- diffusion of the Si self-interstitial in bulk B20 CoSi: RPBE+D4 (remark: the same calculation in r2SCAN missed its lab check; the defect's lowest form includes an antisite, and might come apart) migration barrier 0.70 eV
- bare Ru(0001) surface, tricarbonyl(trimethylenemethane)ruthenium adsorbed on a full inhibitor layer of N,N-dimethylaniline (bound by PhNMe2 → C8H10N* + ½ H2; 1.9 per nm²), less one molecule per cell,, 1.57 nm² cell: rev-vdW-DF2//r2SCAN+rVV10 (remark: not checked against measurements) molecular adsorption energy (negative if bound) -0.73 eV
- InGaZnO₄ in a low-density amorphous state at 4.75 g/cm³, O atom (of a hydroxyl; neighbours Zn at 2.11 Å (which has 3 O), In at 2.16 Å (5 O), Ga at 2.28 Å (5 O); H at 0.965 Å; 0.97 Å from the defect) at interstitial H (charge -1; as a hydroxyl; nearest metals Zn at 2.6 Å, In at 2.7 Å, Ga at 2.7 Å, Zn at 2.8 Å and Ga at 2.9 Å): LAK on r2SCAN geometries (remark: such values missed their lab check; a learned potential made the glass; metals trap two of the electrons, and in HSE06 such forms are almost never as stable as charge +1; includes a lasting rearrangement of the glass) quadrupole coupling C_Q of ¹⁷O -7.09 MHz, field-gradient asymmetry η 0.58
- monoclinic HfO2 (space group P21/c), Ru on Hf's site, charge -3, spin 1/2, about C1 symmetry: DD-PBE0 on HSE06 geometries (remark: this charge is never the stable one) net spin on all the Hf atoms -0.03 electrons, net spin on all the O atoms 0.10 electrons, net spin on all the Ru atoms 0.94 electrons